Formula & Case & Functional & Remark & ¹⁷O C_Q [MHz] & η$_Q$ \\
\hline
amorphous InGaZnO4 & O atom (bonded to 2 In and 2 Zn; 3.44 Å from the defect) at an O vacancy (charge 0; the missing O was bonded to 2 Ga and 1 Zn; nearest metals Ga at 2.3 Å, Zn at 2.7 Å, Ga at 3.1 Å, Ga at 3.2 Å and Zn at 3.5 Å) & r2SCAN meta-GGA & such values missed their lab check; a learned potential made the glass; includes a lasting rearrangement of the glass & 2.34 & 0.47 \\